| formula | case | method | computed smallest direct gap [eV] | experimental value |
|---|---|---|---|---|
| rock salt LiCl | ε_biax = +2.4% in the (110) plane | GGA-PBE | 5.957 | unstrained LiCl (NaCl structure, Fm-3m): band gap 9.4 eV |